DFT results

tetragonal PtRhAl2 [#139]
functional: HSE06
theoretical VBM–CBM gap: 0.00 eV

orthorhombic La2AuAg3 [#25]
functional: HSE06
theoretical VBM–CBM gap: 0.00 eV

orthorhombic La2RhGe [#38]
functional: HSE06
theoretical VBM–CBM gap: 0.00 eV

trigonal YTiZr [#156]
functional: HSE06
theoretical VBM–CBM gap: 0.00 eV

In3Al2AsSb4 [R3m], -2% biaxial strain in the (10-10) plane
functional: r²SCAN0
theoretical VBM–CBM gap: 1.08 eV

monoclinic LiClF2 [#12]
functional: r²SCAN0
theoretical VBM–CBM gap: 4.71 eV

GePTe3 [R-3], +1.5% biaxial strain in the (0001) plane
functional: LDA
theoretical VBM–CBM gap: 0.00 eV

orthorhombic Pb3ZnSn2Te6 [#38]
functional: PBEsol
theoretical VBM–CBM gap: 0.00 eV

trigonal MgCd2STe2 [#156]
functional: HSE06
theoretical VBM–CBM gap: 1.58 eV

trigonal Ru3Rh2Ag [#156]
functional: HSE06
theoretical VBM–CBM gap: 0.00 eV

Pb5SSe4 [R3m], on the lattice of Hg5SSe4
functional: HSE06
theoretical VBM–CBM gap: 0.48 eV

Ga2Al2N3As [Pm]
functional: OFR2
theoretical VBM–CBM gap: 0.00 eV